Compound & Symmetry & Case & Functional & Remark & Result \\
\hline
NiFe₂Mn & P3m1 & - & PBEsol & - & D(E) averaged from about 0.4 eV below to about 0.4 eV above EF 1.315 states/eV per atom; spin polarisation near the Fermi level -4.00 %; highest spin moment of any atom 1.095 μB \\
Cu₅Pt₂Ge & Pbam & Pd substitutional on Pt (Pd_{Pt}), 1 in every 8 substituted & r2SCAN & - & D(E) averaged from about 0.4 eV below to about 0.4 eV above EF 0.312 states/eV per atom \\
RuO₂ & P4₂/mnm & Sr substitutional on Ru (Sr_{Ru}), 1 in every 8 substituted & BLYP & - & D(E) averaged from about 0.4 eV below to about 0.4 eV above EF 0.606 states/eV per atom \\
TiZr₆C₇ & C2/m & Sc substitutional on Zr (Sc_{Zr}) (site 1 of 3), 1 in every 18 substituted & N12 & - & D(E) averaged from about 0.4 eV below to about 0.4 eV above EF 0.187 states/eV per atom \\
Bi₆Sn₃CeLa₂ & C2/m & - & PBEsol & - & D(E) averaged from about 0.4 eV below to about 0.4 eV above EF 1.049 states/eV per atom; E_mix (ref. LaSnBi₂ and CeSnBi₂, both P4/mmm) 0.162 meV per atom; modulus of rigidity (Hill average) 21.12 GPa; Young's modulus (Voigt–Reuss–Hill average) 56.75 GPa; frequency of the highest optical mode at Γ in the computed cell 120.3 cm⁻¹; VRH Poisson's ratio 0.344 \\
ordered InP₀.₅Sb₀.₅ & P-1 & - & HSE06 & - & D(E) averaged from about 0.4 eV below to about 0.4 eV above EF 0.259 states/eV per atom \\
ZnCa₃ & Cmcm & - & MVS & - & D(E) averaged from about 0.4 eV below to about 0.4 eV above EF 0.850 states/eV per atom \\
Ru3Co2RhAl6 & Cmmm & - & r2SCAN & - & D(E) averaged from about 0.4 eV below to about 0.4 eV above EF 0.482 states/eV per atom; modulus of rigidity (Hill average) 125.1 GPa; Young's modulus (Voigt–Reuss–Hill average) 312.9 GPa; E_mix (ref. RuCoAl₂ and RuRhAl₂, both P4/mmm) 7.584 meV per atom; VRH Poisson's ratio 0.250; polycrystalline longitudinal elastic wave velocity vl 7.079 km/s \\
AuNb₃ & P4/mmm & - & PBEsol & - & D(E) averaged from about 0.4 eV below to about 0.4 eV above EF 0.898 states/eV per atom \\
La₄AsTe₃ & Cmmm & - & PBEsol & - & D(E) averaged from about 0.4 eV below to about 0.4 eV above EF 0.552 states/eV per atom \\
Ga₅NAs₄ & Imm2 & neutral As-site vacancy (V_{As}) (site 1 of 2), supercell of 30 atoms & r2SCAN & - & D(E) averaged from about 0.4 eV below to about 0.4 eV above EF 0.159 states/eV per atom \\
BiYSe & P4/nmm & S substitutional on Se (S_{Se}), S doping level: 25% & r2SCAN & doubtful: the k-mesh, or the interpolation on it, may be too coarse & D(E) averaged from about 0.4 eV below to about 0.4 eV above EF 0.194 states/eV per atom \\
TaSeS & Pm & - & mTASK & doubtful: the cells may differ in a second way, such as a distortion that only some of them made, so their differences needn't come from the stated change & D(E) averaged from about 0.4 eV below to about 0.4 eV above EF 0.449 states/eV per atom \\
WRuO₅ & Amm2 & - & r2SCAN-L & - & D(E) averaged from about 0.4 eV below to about 0.4 eV above EF 0.259 states/eV per atom \\
Au₄Pt₅ & I4/mmm & neutral Pt-on-Au antisite defect (Pt_{Au}), supercell of 27 atoms & PBEsol & doubtful & D(E) averaged from about 0.4 eV below to about 0.4 eV above EF 1.059 states/eV per atom \\
AlZnRhIr & F-43m & - & r2SCAN & - & D(E) averaged from about 0.4 eV below to about 0.4 eV above EF 0.269 states/eV per atom \\
Sr3Ga8 & C2/m & Si substituting for Ga (site 2 of 4), 1 in 24 & HSE06 & - & D(E) averaged from about 0.4 eV below to about 0.4 eV above EF 0.278 states/eV per atom \\
full-Heusler GaMnCo₂ & - & Pt substitutional on Co (Pt_{Co}), 1 in every 16 substituted & r2SCAN & - & D(E) averaged from about 0.4 eV below to about 0.4 eV above EF 0.738 states/eV per atom; spin polarisation near the Fermi level 4.83 %; M_tot per cell 36.2 μB; highest spin moment of any atom 3.110 μB \\
In₅IrZr & P4/mmm & neutral Zr-site vacancy (V_{Zr}), supercell of 28 atoms & r2SCAN & - & D(E) averaged from about 0.4 eV below to about 0.4 eV above EF 0.335 states/eV per atom \\
Y6Ge2SbSe3 & P-1 & S substituting for Se (site 2 of 2), 1 in 12 & HSE12s & - & D(E) averaged from about 0.4 eV below to about 0.4 eV above EF 0.191 states/eV per atom \\
WMnPd14 & P4/mmm & neutral W-on-Pd antisite (site 4 of 5), 32-atom cell & r2SCAN+rVV10 & - & D(E) averaged from about 0.4 eV below to about 0.4 eV above EF 0.819 states/eV per atom; spin polarisation near the Fermi level -0.71 %; M_tot per cell 7.97 μB; highest spin moment of any atom 4.107 μB \\
TaHf₂C₂N & P3m1 & neutral Hf-site vacancy (V_{Hf}) (next to 3 C and 3 N), supercell of 54 atoms & PBEsol & - & D(E) averaged from about 0.4 eV below to about 0.4 eV above EF 0.230 states/eV per atom \\
K2ScRuO6 & Fm-3m & neutral O vacancy, 40-atom cell & PBEsol & - & D(E) averaged from about 0.4 eV below to about 0.4 eV above EF 0.455 states/eV per atom \\
Ag₃Au & C2/m & neutral Au-site vacancy (V_{Au}), supercell of 36 atoms & PBEsol & - & D(E) averaged from about 0.4 eV below to about 0.4 eV above EF 0.267 states/eV per atom \\